crystal	case	functional	remark	¹⁷O C_Q [MHz]
InGaZnO4 (amorphous, low density, 4.75 g/cm³)	O atom (bonded to 2 In, 1 Ga and 1 Zn at 1.83 to 2.28 Å), pristine structure from quench run 2	LAK on r2SCAN geometries	such values missed their lab check; a learned potential made the glass; the sign means little, as η is near 1	3.97